Simulation summary

LDA gives Al₄P₂AsSb [Cm, monoclinic] a calculated band gap of 0.74 eV.